Simulation summary

With GGA-PBE, we obtain for monoclinic B$_{3}$Ca$_{5}$FO$_{9}$ in #8 a ΔE$_{f}$ of -3.00 eV atom⁻¹.
Calculations on In2WO4 in Fd-3m with GGA-PBE yield a ΔE$_{f}$ of -1.54 eV atom⁻¹.
With r²SCAN, we obtain for trigonal Be$_{2}$Co$_{3}$Ti in #164 a ΔE$_{f}$ of -0.25 eV atom⁻¹.
Calculations on monoclinic H$_{3}$LiNi$_{2}$ in #12 with r²SCAN yield a ΔE$_{f}$ of -0.17 eV atom⁻¹.
With r²SCAN, we obtain for rhombohedral MgO$_{3}$V in #148 a ΔE$_{f}$ of -2.79 eV atom⁻¹.
With HSE, we obtain for rhombohedral Ca$_{2}$NaP in #166 a ΔE$_{f}$ of -0.69 eV atom⁻¹.
In the lab, FeCr2O4 (Fd-3m) shows a formation enthalpy of -1446.4 kJ/mol (spinel, 298 K). With r²SCAN, we obtain for cubic iron chromite in #227 a ΔE$_{f}$ of -2.14 eV atom⁻¹.
With r²SCAN+rVV10, we obtain for Hg3CrS2F6 in P-3m1 a ΔE$_{f}$ of -1.70 eV atom⁻¹.
Calculations on orthorhombic lead hafnate in #62 with GGA-PBE yield a ΔE$_{f}$ of -2.50 eV atom⁻¹.
Calculations on BaMg2Sb2 in I4/mmm with HSEsol yield a ΔE$_{f}$ of -0.89 eV atom⁻¹.
In the lab, HgO (Pnma) shows a formation enthalpy of -0.471 eV/atom (montroydite, red form). Calculations on montroydite (mercuric oxide) with r²SCAN+D4 yield a ΔE$_{f}$ of -0.43 eV atom⁻¹.
With r²SCAN+rVV10, we obtain for rhombohedral As$_{3}$Mg$_{8}$Se$_{7}$Zr$_{2}$ in #160 (treated as non-magnetic) a ΔE$_{f}$ of -1.35 eV atom⁻¹.